Simulation summary

## CeFeC2 (No. 9)
DFT (LDA) results
E_form: -0.33 eV per atom

## BaSr2ZnSb2O (No. 107)
hybrid DFT (HSE06) results
calculated bandgap: 0.00 eV